crystal	case	theory	remark	result
α-cristobalite SiO2(101) slab bearing 4.9 single silanols (≡Si-OH) per square nanometer of surface	band of the O-H stretch of weakly hydrogen-bonded OH bonded to Si (the higher in wavenumber of 2 such; one mode per cell) at the reacting site after the step O-H* + MoCl5 → O-MoCl4* + HCl, 1.6 nm² supercell	rev-vdW-DF2	such values missed their lab check in r2SCAN+rVV10; the product may have lower forms	harmonic frequency 3592 cm⁻¹
β-Si3N4(0001) with 6.0 NH2/nm² and 6.0 NH/nm²	band of the antisymmetric C-H stretch of CH3 bonded to O (4 modes per cell) at the reacting site after the step N-H* + SiPh(OMe)3 → N-SiPh(OMe)2* + MeOH, 1.5 nm² supercell	r²SCAN+rVV10	such values missed their lab check in r2SCAN+rVV10; the product may have lower forms	harmonic vibrational frequency (intensity-weighted average) 3068 cm⁻¹; anharmonic frequency (Morse estimate) 2937 cm⁻¹; vibrational wavenumber in the harmonic approximation with hydrogen exchanged for deuterium 2276 cm⁻¹
hydroxylated α-Al2O3(0001) surface with 15.3 bridging OH groups per nm²	gain peak (mostly the O-H stretch of hydrogen-bonded OH bonded to two Al and Hf; the lower in wavenumber of 2 such) in the infrared difference spectrum (after less before, reacting groups only, field normal to the surface, 20 cm-1 line width) of the step O-H* + Hf(OMe)4 → O-Hf(OMe)3* + MeOH, 1.4 nm² supercell	r²SCAN+rVV10	such values missed their lab check in r2SCAN+rVV10; the product may have lower forms	harmonic frequency 3622 cm⁻¹
Cl-saturated Si0.5Ge0.5(100)-(2×1) with one Cl per dimerized surface atom	band of the Si-Cl stretch of Cl bonded to Si (4 modes per cell), 1.2 nm² supercell	r²SCAN+rVV10	one random arrangement of the alloy	harmonic vibrational frequency (intensity-weighted average) 567 cm⁻¹
hydroxylated (-111) surface of monoclinic HfO2 with 2.3 terminal OH/nm² and 2.3 bridging OH/nm²	band of the symmetric Hf-O stretch of OH bonded to two Hf (mixed with the bend of OH bonded to two Hf; Hf-O stretch of OH bonded to two Hf; 2 modes per cell) at the reacting site after the step O-H* + HfCl4 → O-HfCl3* + HCl, 1.3 nm² supercell	r²SCAN+rVV10	such values missed their lab check in r2SCAN+rVV10; the product may have lower forms; less sure, as it couples to atoms that were held	harmonic vibrational frequency (intensity-weighted average) 489 cm⁻¹; vibrational wavenumber in the harmonic approximation with hydrogen exchanged for deuterium 445 cm⁻¹
hexagonal lanthanum(III) oxide	defect pair of a nitrogen substitutional on oxygen and a strontium substitutional on lanthanum, charge +3, at a 4-fold site of O, C1 but nearly Cs symmetry, local vibrational mode: the 2nd highest of 3, an asymmetric O-N-O stretch	r2SCAN	its lab check passed, but had no case like this	harmonic vibrational frequency 888 cm⁻¹; harmonic wavenumber after ¹⁴N → ¹⁵N isotopic substitution at the defect N atom 870 cm⁻¹
bare molybdenum (110) substrate	band of the C-H stretch of CH3 bonded to C (the lower in wavenumber of 2 such; one mode per cell) at the reacting site before the step Et* → CH2=CH2* + H* (earlier: Et is adsorbed alone), 1.1 nm² supercell	r²SCAN+rVV10	such values missed their lab check in r2SCAN+rVV10	harmonic frequency 2346 cm⁻¹; anharmonic frequency (Morse estimate) 2214 cm⁻¹; vibrational wavenumber in the harmonic approximation with hydrogen exchanged for deuterium 1713 cm⁻¹
bare iridium (111) substrate	band of the skeletal bend at CH bonded to two C and Ir (mixed with the bend of CH bonded to two C and Ir; skeletal bend at Ir bonded to two C and 9 Ir; the highest in wavenumber of 4 such; 2 modes per cell) at the reacting site after the step RuCp2 → Ru(C5H5)* + C5H5*, 1.0 nm² supercell	r²SCAN+rVV10	such values missed their lab check in r2SCAN+rVV10; the product may have lower forms	harmonic vibrational frequency (intensity-weighted average) 774 cm⁻¹